Crystal; Space group; Case; Method; Remark; Result
cleavage of the Si-C bond in SiF3-CF3 by aqueous F⁻, a cluster model for as-deposited and plasma-treated low-k dielectrics; -; 3 additional explicit H₂O, etchant at 1 mol L⁻¹, associative reaction path; ωB97M-V/SMD//B3LYP-D4; "this method missed its lab check; no saddle was found, so a constrained structure stands in for it"; ΔG of TS1 for Si-F bond formation at 25 °C with respect to the separate reactants 31.1 kJ/mol
cobalt monoaluminide (CoAl); Pm-3m; mode I cleavage on (111), split across an interplanar gap of 0.81 Å, exposing aluminum on one face and cobalt on the opposite face; DFT-r2SCAN; alternating moments, which are left out, would lower it; "normal traction Tn at rigid opening δ = 0.45 Å 38.0 GPa; normal traction Tn at rigid opening δ = 0.6 Å 39.5 GPa; normal traction Tn at rigid opening δ = 0.8 Å 37.8 GPa; normal traction Tn at rigid opening δ = 1.05 Å 32.8 GPa"
silicon-rich hydrogenated amorphous silicon nitride (SiN:H) with 13% H (modelled as Si52N56H16); -; reaction Si-Si + H2 → Si-H + H-Si of one molecule with one Si-Si bond, at one 2.37 Å bond picked for a low product, with the attacked Si bonded to 3 N and 1 Si, and the leaving Si to 3 N and 1 Si at angles of 98°, 98° and 117° to the bond; r2SCAN+rVV10; "this method missed its lab check on reaction energies; the glass is a bond-switching model"; reaction energy relative to the gas-phase molecule and the pristine glass (negative = exothermic) -0.57 eV
hexagonal La2O3; P-3m1; interstitial O next to interstitial O, charge -2, at a 6-fold site of O, C1 symmetry, local vibrational mode: the highest of 6, mainly a stretch of O-O; RPBE at r2SCAN's lattice; its lab check passed, but had no case like this; harmonic wavenumber for a supercell of 70 lattice sites with single-k-point sampling 875 cm-1
glassy In2O3; -; "In atom (bonded to 6 O; to 5 O without the defect; 3.61 Å from the defect) at interstitial H (charge +1; as a hydroxyl; nearest metals In at 2.6 Å, In at 2.7 Å, In at 2.8 Å, In at 2.9 Å and In at 2.9 Å)"; LAK on r2SCAN geometries; "such values missed their lab check, which had only other elements; a learned potential made the glass"; indium-115 quadrupolar coupling C_Q 265 MHz
ordered Hf0.5Zr0.5O2; Pc; H-La pair (H_i–La_Zr), polar orthorhombic phase, Hf and Zr in alternate (001) planes, charge -1, spin 1/2, about C1 symmetry, nucleus: Hf with 7 O at 2.04 to 2.25 Å, 3.46 Å from the atom with the most spin; DFT-HSE06; "hardly checked against measurements for such a metal; this charge is never the stable one; the isotropic part lacks core polarization"; "¹⁷⁷Hf isotropic hyperfine parameter a_iso 11.4 MHz; ¹⁷⁷Hf dipolar HFC A_dip (A∥ = A_iso + 2A_dip) -0.39 MHz"
cubic calcium difluoride; -; vacancy-La pair (V_F–La_Ca), most favourable atomic arrangement for each defect charge; DFT-r2SCAN; not checked against measurements; "relaxation volume ΔV_rel of the -1 charge state, Fermi energy at the valence band edge 18.4 Å3; relaxation volume ΔV_rel of the -1 charge state, Fermi energy at the conduction band edge 7.7 Å3"
Si(100)-(2×1), with one NH2 and one H on each dimer, and every NH2 on the same side of the row; -; "band of the bend of SiH bonded to three Si (mixed with the wag of NH2 bonded to Si; 2 modes per cell) at the reacting site after the step N-H* + SiMe3(NMe2) → N-SiMe3* + HNMe2, 1.2 nm² cell"; rev-vdW-DF2; the product may have lower forms; harmonic vibrational frequency (intensity-weighted average) 592 cm-1
intermetallic CoSn; P6/mmm; CoSn-type, (0001)[-12-10] shear, other stress components relaxed; RPBE; not checked against measurements; engineering shear strain γm corresponding to the stress maximum 28 %
reaction Ru(cymene)(chd)* → Ru(cyclo[C(CH(CH2)(CH3))CHCHC(CH3)CHCH])(chd)* + H* on Ru(10-15) precovered with 11.8 H per nm²; -; 1.69 nm² cell, chd: 1,3-cyclohexadiene, cymene: p-cymene; harmonic transition-state theory on r2SCAN+rVV10//rev-vdW-DF2; "the same calculation in rev-vdW-DF2 missed its lab check on clean surfaces' barriers; the barrier may be far too high, as the path may not begin at the reactant's lowest pose; may be too fast, as any rise to the separated fragments isn't counted"; log10 of the reactive uptake coefficient at 300 °C, excluding site blocking by the layer 0.0
Pb on 1L 1T-SnS2 (one adsorbed atom); -; -; r2SCAN+rVV10; may depend on the cell and k-mesh; "dTS(ad–S), shortest, lowest-barrier hop 2.66 Å; adatom z coordinate at the saddle point of the easiest hop, with the clean surface's topmost atom at z = 0 1.88 Å; net atomic charge from Bader analysis at the saddle of the easiest hop 0.88 e; magnitude of the adatom's Hirshfeld magnetic moment (spin only) at the easiest hop's transition state 0.35 μ_B"
a-SiO2 surface at a coverage of 4.1 OH/nm²; -; "band of the Si-O stretch of O bonded to Ru and Si (the lower in wavenumber of 2 such; one mode per cell) at the reacting site after the step O-H* + O-Ru(EtCp)* → (O)2Ru* + EtCpH (earlier: Ru(EtCp)(dmpd) binds at O-H and loses dmpd as Hdmpd; dmpd = 2,4-dimethylpentadienyl), supercell cross-section 1.5 nm²"; r2SCAN+rVV10; "not checked against measurements; one small patch, and a learned potential made the glass; the product may have lower forms"; infrared band strength per cell for out-of-plane polarisation 21 km/mol
unsupported GaN(110) film (NaCl structure, Fm-3m, 10 cation layers); -; (2×2) cell, 5 H2O(ads)/50 Å² on each side; r2SCAN+rVV10; not checked against measurements; "mean cation–O bond length for 2-coordinate O at the surface 1.82 Å; average net atomic charge (Bader) of surface oxygen with 2 cation neighbors -1.29 e; mean cation–O bond length for 3-coordinate O at the surface 1.95 Å; average net atomic charge (Bader) of surface oxygen with 3 cation neighbors -1.31 e; mean cation–O bond length for 4-coordinate O at the surface 2.03 Å; average net atomic charge (Bader) of surface oxygen with 4 cation neighbors -1.33 e"
amorphous In-Ga-Zn-O (In:Ga:Zn = 2:1:1); -; "Ga atom (bonded to 4 O; to 5 O without the defect; 2.17 Å from the defect) at an O vacancy (charge 0; the missing O was bonded to 2 In, 1 Ga and 1 Zn; nearest metals Ga at 2.2 Å, Zn at 2.2 Å, In at 2.3 Å, In at 2.6 Å and In at 3.0 Å)"; LAK on r2SCAN geometries; "such values missed their lab check; a learned potential made the glass; includes a lasting rearrangement of the glass"; C_Q (e²qQ/h) of ⁷¹Ga 14.5 MHz
single interstitial La atom in a-W64B20N16; -; inserted into the largest voids, then relaxed, average over sites; DFT-r2SCAN; "this method missed its lab check; a learned potential made the glass; some hops don't start from their lowest state; single hops understate the barrier to diffusion"; "energy barrier of the most facile single hop 2.14 eV; dissolution energy at the saddle point of the lowest-barrier hop, relative to bulk La 3.29 eV"
As2Se3 with an amorphous structure; -; one HF molecule, at the bottleneck of one simulation cell, centered 2.54 Å from the nearest atom of the unperturbed glass, shortest guest–host contact H···Se 2.44 Å; transition-state theory on r2SCAN+rVV10; "not checked against measurements; a learned potential made the glass; uncertain by an order of magnitude or more; a real film may be far more permeable"; "base-10 logarithm of the gas permeability of that cell in mol/(m·s·Pa) at 200 °C in the dilute limit -14.6; base-10 logarithm of the gas permeability of that cell in mol/(m·s·Pa) at 400 °C in the dilute limit -14.3"
amorphous In-Ga-O with In:Ga = 1:2; -; "O atom (bonded to 1 In and 2 Ga; 3.34 Å from the defect) at an O vacancy (charge 0; the missing O was bonded to 3 Ga; nearest metals Ga at 1.6 Å, Ga at 1.7 Å, Ga at 2.3 Å, Ga at 2.9 Å and Ga at 3.1 Å)"; DFT-r2SCAN; "not checked against measurements; a learned potential made the glass; with the core hole its sign may differ"; "O 1s binding energy shift in the initial-state approximation, relative to the O mean in the pristine film -0.29 eV; defect-induced initial-state shift in the O 1s binding energy of the same atom 0.03 eV"
anatase titania; -; Co-for-Ti substitution, charge 0, spin 1/2, about C2v symmetry, nucleus: Co with 6 O at 1.77 to 1.92 Å, part of the defect and with the most spin; PBEsol on HSE06 geometries; a lower, rearranged state exists; Voronoi spin population of the atom 0.716 electrons
slab of Pca2_1 Hf0.5Zr0.5O2(001) in contact on both sides with the Si face of short-circuited CoSi2(001) electrodes; -; 8 cation planes thick, ordered alloy, fluorite-type CoSi2 strained to fit the film, abrupt single-domain model, polarization counted from cubic fluorite, with 1 O removed for each outermost cation at its top interface, polarized away from the top interface; RPBE on r2SCAN+rVV10 geometries; "not checked against measurements; the electrode is strained by up to 5.1%"; Ez in the film (+z along the out-of-plane polarization) 0.7 MV/cm
reaction Mo((CH3)3CN)2(N(CH3)2)2* → Mo((CH3)3CN)2(CH3NCH2)(N(CH3)2)* + H* on Mo(321) precovered with 5.4 Si per nm²; -; cell cross-section 1.67 nm^2; r2SCAN+rVV10//rev-vdW-DF2; "the same calculation in rev-vdW-DF2 missed its lab check on clean surfaces' barriers; the clean surface's value is doubtful"; difference in gas-referenced transition-state energy between the covered and clean surfaces (covered − clean) 2.16 eV
Rh; Fm-3m; randomly placed Ga atoms on Rh sites, 12.0 per 100 lattice sites; DFT-PBEsol; -; "mass density 12.2 g/cc; ΔV/V0 vs. the defect-free crystal with equal site count (uncertainty ≥ 0.5 percentage points) 0.5 %"
titanium aluminum nitride Ti2AlN; P63/mmc; vacancy-assisted Pd migration, replacing aluminum, with an aluminum-site vacancy as its partner; DFT-r2SCAN; "this method missed its lab check; diffusion in real samples may be far faster"; Ea for diffusion, equilibrium cv, vs. bulk Al 4.11 eV
first transition state in the aqueous oxidation of the Si-H bond of Si(SiH3)3-H (a cluster model of silicon) by HO2⁻; -; "2 further explicit waters, etchant at 1 mol/L, multistep oxidation; at this point: Si-O forms"; ωB97M-V/SMD//B3LYP-D4; -; "Wiberg bond index of the Si–H bond to the leaving group 0.82; net atomic charge of the silicon centre from intrinsic atomic orbitals 0.12 e; IAO charge on the leaving H -0.23 e; Wiberg bond index (WBI) for the incipient Si–O bond 0.18"
AbC BaC-stacked antiparallel heterobilayer of CdI2-type ZnBr2 (top) and HfSe2 (bottom); -; stacking listed bottom to top, anions in uppercase, layers strained to a common in-plane lattice constant; HSE06-D3(BJ) on r2SCAN+rVV10 geometries; not checked against measurements; electrostatic potential jump from the vacuum below to the vacuum above 40.1 mV
second transition state in the aqueous cleavage of the Si-O bond of SiF3-OTi(OH)3 (a cluster model of a silicate of Ti) by water (helped by H3PO4); -; "3 further explicit waters, etchant at 1 mol/L, associative path; at this point: H transfer"; B3LYP-D4/C-PCM; -; "Si–O(leaving group) distance 1.639 Å; imaginary frequency (absolute value) 562 cm-1"
amorphous In-Ga-Zn-O (In:Ga:Zn = 3:2:1); -; "O atom (of a hydroxyl; neighbours Ga at 1.86 Å (which has 4 O), In at 2.19 Å (6 O); H at 0.995 Å; 1.0 Å from the defect) at interstitial H (charge +1; as a hydroxyl; nearest metals Ga at 2.5 Å, In at 2.7 Å, Zn at 2.8 Å, Ga at 3.1 Å and In at 3.1 Å)"; r2SCAN with a full core hole; "such values missed their lab check; a learned potential made the glass; includes a lasting rearrangement of the glass"; "E_onset(with defect) − E_onset(without defect) for the same atom's O K-edge absorption 2.13 eV; O K-edge absorption centroid shift relative to the same atom without the defect 1.28 eV"
the gas-phase protolysis Nb(N(CH3)2)5 + CH3CH(CH3)OH → Nb(CH3CH(CH3)O)(N(CH3)2)4 + HN(CH3)2; -; -; transition-state theory with Eckart tunneling on ωB97M-V//ωB97X-D3(BJ); "this method missed its lab check on rates; overstated, as the saddle lies below the reactants"; "base-10 logarithm of the high-pressure-limit probability of reaction per collision at 100 °C -5.2; base-10 logarithm of the high-pressure-limit probability of reaction per collision at 200 °C -5.7; base-10 logarithm of the high-pressure-limit probability of reaction per collision at 300 °C -6.0; base-10 logarithm of the high-pressure-limit probability of reaction per collision at 400 °C -6.2"
thermal ALD of MoSi2 with MoOCl4 precursor followed by Si3H8 co-reactant on MoSi2(10-11) (hexagonal phase, Si termination); -; doses: 10 Pa for 2 s then 100 Pa for 10 s, with 5 s purges; a mean-field microkinetic model on optB88-vdW//rev-vdW-DF2 (worse than guessing on published processes); "this model missed its lab check; some by-products' volatility is assumed; saturation is unsure, as dense layers rebuild the surface; self-limited growth; the amount may depend on the film's assumed reach"; "net Mo GPC at 400 °C 0.68 atoms/nm²; net Si GPC at 400 °C 1.4 atoms/nm²"
amorphous In-Ga-Zn-O (In:Ga:Zn = 5:1:6); -; In atom (bonded to 5 O at 2.06 to 2.23 Å), undefected host, quenched structure no. 7; r2SCAN with semicore states; "such values missed their lab check, which had only other elements; a learned potential made the glass"; indium-115 quadrupolar coupling C_Q -173 MHz
elemental silver (Ag); Fm-3m; self-supporting film (orientation (111), thickness 1.19 nm), slab of 5 atomic layers, ordered F adlayer (6.9 atoms/nm²) on the top surface; RPBE on rescaled r2SCAN geometries; -; density of states at the Fermi energy per conductor atom 0.276 states/(eV atom)
amorphous In-Ga-Zn-O (In:Ga:Zn = 2:3:1); -; Ga atom (bonded to 4 O at 1.80 to 1.86 Å) (the lower in coupling of 2 such), undefected host, quenched structure no. 7; LAK on r2SCAN geometries; "such values missed their lab check; a learned potential made the glass"; C_Q (e²qQ/h) of ⁷¹Ga -8.9 MHz
gas-phase insertion Pt(MeCp)(CH3)3 + GeH2 → Pt(GeH2CH3)(MeCp)(CH3)2; -; -; PW6B95-D3(BJ)//ωB97X-D3(BJ); the same calculation in ωB97M-V missed its lab check on transition metals' reaction enthalpies; enthalpy of reaction at 298 K -262.4 kJ/mol